[r2SCAN with HSE06's shift] Ga₂₇Ge₈Sb₁₀Te₅₅ glass (remark: a learned potential made the glass; this method failed a lab check: Tauc gap, between like materials): calculated optical band gap (Tauc) = 0.704 eV